First-principles data

When the reaction O-[C3H9Si]* + SiH2(NEt2)2 → O-SiH2(NEt2)* + [C3H9Si]NEt2 (SiH2(NEt2)2 = bis(diethylamino)silane) at a full inhibitor layer of (dimethylamino)trimethylsilane (bound by SiMe3(NMe2) + H* → SiC3H9* + C2H7N; 0.7 per nm²) on SiOCH model surface of methylated a-SiO2 (2.8 Si-CH3/nm², 1.4 OH/nm²) (1.45 nm² cell, gas at 10 Pa) is calculated with transition-state theory on HSE06-D3(BJ)//r²SCAN+rVV10 (remark: not checked against measurements; an unconfirmed saddle; one patch of a glass that a learned potential made; the slab may have a lower form; with estimated vibrations), the log₁₀ of the net reaction rate per surface site (s⁻¹) at 150 °C, side reactions ignored is -18.2, the log₁₀ of the net reaction rate per surface site (s⁻¹) at 250 °C, side reactions ignored is -15.4 and the log₁₀ of the net reaction rate per surface site (s⁻¹) at 350 °C, side reactions ignored is -13.4.
When the reaction [C5H9O2]* + Hf(NMe2)4 → NMe2* + [C5H9O2]Hf(NMe2)3 (Hf(NMe2)4 = tetrakis(dimethylamido)hafnium) at a full inhibitor layer of pivalic acid (bound by tBuCOOH + NH2* → C5H9O2* + NH3; 3.4 per nm²) on a-Si3N4 with an areal density of 4.3 per nm² for NH2 and 4.3 per nm² for NH (1.16 nm² cell, gas at 10 Pa) is calculated with transition-state theory on rev-vdW-DF2//r²SCAN+rVV10 (remark: not checked against measurements; from a constrained structure, not a true saddle; its edge-sharing tetrahedra may be unusually reactive; one patch of a glass that a learned potential made; other bonds change too; the final products' energy is unknown; the slab has a lower form; with estimated vibrations), the log₁₀ of the net reaction rate per surface site (s⁻¹) at 150 °C, side reactions ignored is -69.7, the log₁₀ of the net reaction rate per surface site (s⁻¹) at 250 °C, side reactions ignored is -57.6 and the log₁₀ of the net reaction rate per surface site (s⁻¹) at 350 °C, side reactions ignored is -49.4.